Q: What does r²SCAN+rVV10 give for InMe3 adsorbed on α-cristobalite SiO2(101) with 4.9 Cl per nm² (molecular adsorption, coverage 0.61 nm⁻²)?
A: The deformation energy of the surface is 0.01 eV, the deformation energy of the adsorbate is 0.01 eV, the interaction energy of the deformed adsorbate and surface is -0.48 eV and the nonlocal dispersion term of the adsorption energy is -0.34 eV.

Task: estimate the r²SCAN+rVV10 result for Sn(NMe2)4 adsorbed on Ge(100)-(2×1), with one OH and one H on each dimer, and every OH on the same side of the row (molecular adsorption, coverage 0.78 nm⁻²) (remark: at best metastable, as a reacted form is lower in r2SCAN+rVV10).
Answer: deformation energy of the surface 0.22 eV, deformation energy of the adsorbate 0.28 eV, interaction energy of the deformed adsorbate and surface -1.64 eV and nonlocal dispersion term of the adsorption energy -0.64 eV

Q: What does r²SCAN+rVV10 give for SiMe2(NMe2)2 adsorbed on hydroxylated wurtzite ZnO(0001), with 5.6 bridging OH per nm² (coverage 0.92 per nm², intact) (remark: the slab has an unscreened polarization field; a bond of the surface opens)?
A: The deformation energy of the surface is 1.65 eV, the deformation energy of the adsorbate is 2.43 eV, the interaction energy of the deformed adsorbate and surface is -5.52 eV and the nonlocal dispersion term of the adsorption energy is -0.83 eV.

Task: estimate the r²SCAN+rVV10 result for Cl2 adsorbed on fluorinated rutile SnO2(110), with 4.7 terminal F and 4.7 bridging F per nm² (coverage 0.78 per nm², intact) (remark: the gap nearly closes, so it's sensitive to the cell and method).
Answer: deformation energy of the surface 0.01 eV, deformation energy of the adsorbate 0.00 eV, interaction energy of the deformed adsorbate and surface -0.36 eV, nonlocal dispersion term of the adsorption energy -0.19 eV, zero-point energy change on adsorption 0.02 eV and highest harmonic wavenumber of the adsorbate 545 cm-1

Task: estimate the r²SCAN+rVV10 result for RuCp2 adsorbed on AlN(10-10), with one OH on each top Al and one H on each top N (coverage 1.08 per nm², intact) (remark: the surface is metastable, as it has a lower form).
Answer: deformation energy of the surface 0.05 eV, deformation energy of the adsorbate 0.01 eV, interaction energy of the deformed adsorbate and surface -0.65 eV and nonlocal dispersion term of the adsorption energy -0.44 eV

Task: estimate the r²SCAN+rVV10 result for an otherwise bare GaP(110) slab with adsorbed ClSiMe3 (molecular adsorption, coverage 0.80 nm⁻²).
Answer: deformation energy of the surface 0.07 eV, deformation energy of the adsorbate 0.08 eV, interaction energy of the deformed adsorbate and surface -0.81 eV and nonlocal dispersion term of the adsorption energy -0.34 eV

Task: estimate the r²SCAN+rVV10 result for Hf(NMe2)4 adsorbed on 4H-SiC(000-1), with one H on each top C atom (molecular adsorption, coverage 1.02 nm⁻²).
Answer: deformation energy of the surface 0.01 eV, deformation energy of the adsorbate 0.10 eV, interaction energy of the deformed adsorbate and surface -0.77 eV and nonlocal dispersion term of the adsorption energy -0.66 eV

Q: What does r²SCAN+rVV10 give for CoCp(CO)2 adsorbed on bare MgO(100) (molecular adsorption, coverage 0.71 nm⁻²)?
A: The deformation energy of the surface is 0.04 eV, the deformation energy of the adsorbate is 0.01 eV, the interaction energy of the deformed adsorbate and surface is -0.84 eV and the nonlocal dispersion term of the adsorption energy is -0.40 eV.